Computed values

crystal; space group; system; functional; result; experiment
Te₂GeO₆; P2₁/c; -; DFT (PBEsol); "calculated largest energy gap near the Fermi level 3.734 eV; calculated E_LUMO − E_HOMO 3.734 eV"; -
TiS; P6̄m2; -; DFT (PBEsol); E_form -1.65 eV atom⁻¹; TiS (P63/mmc): formation enthalpy = -65 kcal/mol (298 K)
24H-CdI₂; P3m1; isolated sheet, 3L; SCAN; VBM depth below vacuum 6.59 eV; -
MgZn₂SeTe₂; Imm2; (100) slab, 4.3 Å thick film; DFT (PBEsol); "nearest-neighbor distance averaged over all atoms 2.492 Å; extent of the slab's atomic coordinates along the surface normal 2.602 Å; shortest interatomic contact 2.356 Å"; -
Au₂CuSn₃; P3̄m1; (101̄0) slab, 11.1 Å thick film; DFT (PBEsol); calculated bandgap 0.00 eV; -
TiNiSi₂; P4/mmm; -; DFT (PBEsol); DOS within ~0.4 eV of E_F 0.507 states/eV per atom; -
PdNb2O3S3; Cm; neutral O interstitial, 27-atom cell; TPSS; DOS within ~0.4 eV of E_F 0.120 states/eV per atom; -
2H-AlN; -; (101̄0) slab, 8.1 Å thick film; HSE06+D3(BJ); E_vac − E_CBM 2.73 eV; AlN (wurtzite, P63mc): electron affinity = 1.9 eV (298 K)
Ti₂TaNbB₈; Pmmm; -; SevenNet-0 (machine-learned potential); cell volume per atom 8.9 Å^3/atom; -
ZrTi₄N₅; R3̄m; O_{N} (site 1 of 3), 1 of 20 replaced; r2SCAN meta-GGA; "lattice parameter a 3.049 Å; unit cell dimension c 37.32 Å; ⟨d⟩ from the doped site to its 6 NNs 2.217 Å; ΔV/V (per-atom volumes) 0.226 %"; -
Zr₄CN₃; C2/m; (010) slab, 6.5 Å thick film; SevenNet-0 (machine-learned potential); surface energy γ 2.25 J/m²; -
Ta₂AsP; Imm2; Hf_{Ta} (next to 2 As and 4 P), 1 of 18 replaced; DFT (PBE); "lattice parameter a 3.386 Å; b-axis lattice constant 3.424 Å; unit cell dimension c 11.62 Å; ⟨d⟩ from the doped site to its 6 NNs 2.622 Å; ΔV/V (per-atom volumes) 0.667 %"; -